Simulation summary

| Formula | Space group | System | Theory | Remark | Result |
|---|---|---|---|---|---|
| In4HgTe2Se | P2/m | (001) surface, outermost layer a half layer of In, subsurface TeSe | r2SCAN+rVV10 | - | E_vac − E_F 4.24 eV |
| LiGeSe2 | P-1 | interstitial H atom (H_{i}), Δμ at the growth limit of lowest defect ΔH_f | r2SCAN with HSE06 band edges | further charges may be stable | energy of defect formation with the Fermi level at the gap centre 1.21 eV |
| Y2Rh3Ge | R-3m | (01-12) surface, ending in RhGe over Y | DFT-r2SCAN | - | E_vac − E_F 4.07 eV |
| δ-germanium disulfide | - | (110) surface, outermost layer S, subsurface Ge, from the bulk band edges | DFT-HSE06 | - | conduction band minimum below the vacuum level 3.54 eV |
| ordered In0.75Al0.25P | P-43m | Si atom occupying an Al lattice site (Si_{Al}), Δμ at the growth limit of lowest defect ΔH_f | r2SCAN with HSE06 band edges | - | energy of defect formation with the Fermi level at the gap centre 0.15 eV |
| chalcopyrite In0.5Ga0.5Sb | - | neutral Sb vacancy (V_{Sb}), Sb-rich chemical potentials | r2SCAN+rVV10 | - | ΔE_f 2.86 eV |
| ZnHg2Te3 | Cc | Zn-on-Hg antisite (Zn_{Hg}), Wyckoff 4a (0.0, 0.26, 0.5), at the chemical potential limit that most favors the defect | r2SCAN+rVV10 with HSE06 band edges | - | defect formation energy of the 0 charge state for E_F at the valence band edge 0.07 eV |
| ZnCu2SiSe2S2 | Fmm2 | (010) surface, outermost layer a half layer of Cu, subsurface Se, from the bulk band edges | DFT-r2SCAN | - | IP 5.42 eV |
| Ca3Al3TaSi2O14 | P321 | (10-10) surface, ending in O over Ca, from the bulk band edges | DFT-HSE06 | - | conduction band minimum below the vacuum level 2.22 eV |
| monoclinic ZrO2 | P21/c | Ge on Zr's site next to N on O's site | DFT-r2SCAN | - | (3+/4+) charge transition level above the VBM 0.29 eV; (+/3+) charge transition level above the VBM 1.28 eV; (-/+) charge transition level above the VBM 1.42 eV; (3-/-) charge transition level above the VBM 3.51 eV |
| cubic scandia | Ia-3 | pair made of a F atom occupying an O lattice site and an O vacancy (F_{O}–V_{O}) | DFT-r2SCAN | - | (2+/3+) charge transition level above the VBM 2.45 eV; (+/2+) charge transition level above the VBM 3.25 eV; (0/+) charge transition level above the VBM 4.19 eV; (-/0) charge transition level above the VBM 4.59 eV; (3-/-) charge transition level above the VBM 4.81 eV |
| Pt2Ca | P63/mmc | Cr in dilute solid solution | DFT-r2SCAN | it replaces Pt; with a chemical potential of -0.75 eV for the replaced atom | heat of solution ΔH_sol from the pure element -0.05 eV |